Task: estimate the DFT (PBEsol) result for an atomic O adsorbate on the (0001)-oriented surface of Ru (P6₃/mmc) (unreconstructed vicinal (01-19) surface with alternating A and B steps, mean terrace width 10.5 Å, O at the close-packed B step (triangular microfacet), bound to 1 step-edge Ru, one O per 8.1 Å of step length) (remark: not checked against measurements; on a coarse k-mesh; may be a saddle).
Answer: energy above its best site at the step 1.03 eV